With r2SCAN+rVV10, we obtain for layered hexagonal (held flat) AlN with Ca on 8.33% of the cation sites and Hf on 8.33% of the cation sites (clamped to the wurtzite phase's (0001) plane at +2% biaxial strain, one quasi-random Al40Ca4Hf4N48 cell) an effective coordination number of N of 3.7 and a d_mean(N), bond length of 1.909 angstrom. Calculations on zb-AlN:Zn,Ge with Zn on 12.5% and Ge on 12.5% of cation sites (zero stress, one Al36Zn6Ge6N48 special quasirandom structure (SQS)) with r2SCAN+rVV10 yield an effective coordination number of N of 3.9 and a d_mean(N), bond length of 1.896 angstrom. Calculations on layered hexagonal (held flat) AlN with Sr on 4.17% of the cation sites and Hf on 4.17% of the cation sites (stress-free, one quasi-random Al44Sr2Hf2N48 cell) with r2SCAN+rVV10 yield an effective coordination number of N of 4.4 and a d_mean(N), bond length of 1.959 angstrom. With r2SCAN+rVV10, we obtain for Li/P co-doped rocksalt AlN with 8.33% Li and 8.33% P on the cation sites (zero stress, one Al40Li4P4N48 special quasirandom structure (SQS)) an effective coordination number of N of 5.7 and a d_mean(N), bond length of 1.994 angstrom. Calculations on (Li, Ti) co-doped layered hexagonal AlN with 2.08% Li and 4.17% Ti on the cation sites, layers held flat (zero stress, one Al45Ti2LiN48 special quasirandom structure (SQS)) with r2SCAN+rVV10 yield an effective coordination number of N of 4.7 and a d_mean(N), bond length of 1.948 angstrom. Calculations on zb-AlN:Zn,Sn with Zn on 8.33% and Sn on 8.33% of cation sites (zero stress, one Al40Zn4Sn4N48 special quasirandom structure (SQS)) with r2SCAN+rVV10 yield an effective coordination number of N of 3.9 and a d_mean(N), bond length of 1.911 angstrom. With r2SCAN+rVV10, we obtain for layered hexagonal (held flat) AlN with Ca on 16.7% of the cation sites and Zr on 16.7% of the cation sites (clamped to the wurtzite phase's (0001) plane at -1% biaxial strain, one quasi-random Al32Ca8Zr8N48 cell) an effective coordination number of N of 3.1 and a d_mean(N), bond length of 1.888 angstrom. Calculations on zb-GaN:Mg,W with Mg on 12.5% and W on 4.17% of cation sites (zero stress, one Ga40Mg6W2N48 special quasirandom structure (SQS)) with r2SCAN+rVV10 yield an effective coordination number of N of 3.9 and a d_mean(N), bond length of 1.952 angstrom.